With SCAN, we obtain for LiAlTiSe4 (space group I-4) an enthalpy of formation of -1.13 eV/atom.

Calculations on FePt2Zn (space group P4/mmm) with DFT-PBEsol yield an enthalpy of formation of -0.38 eV/atom.

With BLYP, we obtain for VIr4Fe3 (space group I4/mmm) (remark: not the ground state; doubtful: it includes the strain energy of another functional's geometry) an enthalpy of formation of -0.18 eV/atom.

With hybrid DFT (HSE06), we obtain for Pt3Fe3Cu2 (space group Cmmm) an enthalpy of formation of -0.34 eV/atom.

Calculations on ordered Sn0.4Ge0.6Se0.6Te0.4 (space group R-3m) with DFT (r2SCAN) yield an enthalpy of formation of -0.18 eV/atom.

With OFR2, we obtain for Co4AgFe (space group Pmm2) (remark: doubtful: it includes the strain energy of another functional's geometry) an enthalpy of formation of 0.19 eV/atom.

With DFT (LDA), we obtain for LaMnAl6 (space group P4/mmm) (spins ferromagnetic) an enthalpy of formation of -0.21 eV/atom.

With PBEsol+D3(BJ), we obtain for Al2TeSe (space group P-6m2) (remark: doubtful: it includes the strain energy of another functional's geometry) an enthalpy of formation of -0.37 eV/atom.

With hybrid DFT (HSE06), we obtain for SrLa2Cu3Ag3 (space group P-62m) (remark: doubtful: it includes the strain energy of another functional's geometry) an enthalpy of formation of -0.19 eV/atom.

As measured, LaBi (NaCl type, Fm-3m) has a formation enthalpy of -53 kcal/mol. Calculations on LaBi (space group Pm-3m) with DFT (r2SCAN) yield an enthalpy of formation of -1.01 eV/atom.

With DFT-PBEsol, we obtain for CaLa2Ni4Ga2 (space group C2/m) an enthalpy of formation of -0.46 eV/atom.

Calculations on MgTiS3 (space group C2/c) with DFT (r2SCAN) yield an enthalpy of formation of -1.42 eV/atom.